* rutile TiO2, Ir-on-Ti substitution, net spin 2 μB at charge +1 and 1 μB at charge 0: hybrid DFT (HSE06) (remark: depends on the cell's size) transition level above valence band (+1/0) 1.55 eV, transition level below conduction band (+1/0) 1.87 eV
* MgZnO2 (space group #26), Fe-on-Zn substitution, an ordered alloy: hybrid DFT (HSE06) (remark: less sure for a partly filled d or f shell; the host's gap may be too narrow; this method missed its lab check) transition level above valence band (+1/0) 2.99 eV, transition level below conduction band (+1/0) 0.88 eV
* monoclinic As2Se3, K-on-As substitution, on the 4e site with 3 Se neighbours at a mean 2.42 Å: r²SCAN+rVV10 with HSE06 band edges transition level above valence band (0/-2) 1.27 eV, transition level below conduction band (0/-2) 0.72 eV
* sphalerite (ZnS), Pd at an interstitial site: G0W0 from r²SCAN + r²SCAN relaxation energies (remark: a lower state may be missing; less sure for a partly filled d or f shell; a charge may not be stable; the host's gap may be too narrow; not converged with the cell's size; not checked against measurements) transition level above valence band (+2/+1) 0.35 eV
* α-Al2O3, As-on-O substitution: hybrid DFT (HSE06) (remark: the host's gap may be too narrow; not checked against measurements) transition level above valence band (+4/+3) 2.98 eV, transition level below conduction band (+4/+3) 5.14 eV
* alpha-quartz GeO2, Se-on-O substitution: DD-RSH-CAM (remark: the host's gap may be too wide) transition level above valence band (+3/+2) 2.74 eV, transition level below conduction band (+3/+2) 5.63 eV, transition level above valence band (+2/+1) 3.12 eV, transition level below conduction band (+2/+1) 5.25 eV, transition level above valence band (+1/0) 3.65 eV, transition level below conduction band (+1/0) 4.73 eV
* Si2CN4 (space group #41), Co at an interstitial site: r²SCAN with HSE06 band edges (remark: a lower state may be missing; less sure for a partly filled d or f shell; an unsure finite-size correction; the host's gap may be too narrow) transition level above valence band (+2/+1) 1.56 eV, transition level below conduction band (+2/+1) 4.21 eV
* Aurivillius-phase SrBi2Ta2O9 (space group Cmc21), interstitial Mn: r²SCAN with HSE06 band edges (remark: a lower state may be missing; less sure for a partly filled d or f shell; an unsure finite-size correction; the carriers may be the host's own; a charge may not be stable; the host's gap is unsure) transition level above valence band (+7/+6) 0.47 eV, transition level below conduction band (+7/+6) 3.30 eV
* adsorbed Cl atom on free-standing monolayer 2H-MoS2 under 2% biaxial compressive strain: dielectric-dependent range-separated hybrid r²SCAN (remark: such values missed their lab check) transition level above valence band (+1/0) 0.64 eV, transition level below conduction band (+1/0) 2.38 eV, transition level relative to the vacuum level (+1/0) -5.94 eV, transition level above valence band (0/-1) 1.65 eV, transition level below conduction band (0/-1) 1.36 eV, transition level relative to the vacuum level (0/-1) -4.93 eV
* 2H-WSe2, Re-on-W substitution, net spin 1 μB at charge 0 and 0 μB at charge -1: hybrid DFT (HSE06) (remark: probably too deep) transition level above valence band (0/-1) 1.39 eV, transition level below conduction band (0/-1) 0.04 eV
* hexagonal La2O3 (space group P-3m1), N on O's site, net spin 0 μB at charge +1 and 1 μB at charge 0, in a metastable form at charge +1: DFT (r2SCAN) (remark: one charge is never the lowest (negative U); a lower electronic state was found; less sure for a partly filled level; one charge would lose its carrier to a band; the host itself traps this carrier about as well; this method missed its lab check) transition level above valence band (+1/0) -0.48 eV, transition level below conduction band (+1/0) 4.70 eV
* 4H-SiC (space group P63mc), Re on Si's site, in its lowest form at each charge: DD-r²SCAN (remark: its two charges lie on unlike sites or axes; not checked against measurements) transition level above valence band (+1/0) 2.15 eV, pressure coefficient of the transition level's height above the valence band (+1/0) 5 meV/GPa, pressure coefficient of the transition level's depth below the conduction band (+1/0) -2 meV/GPa